DFT results

1. CsRbNpF6 (space group P-31c): HSE06 calculated least direct gap 4.19 eV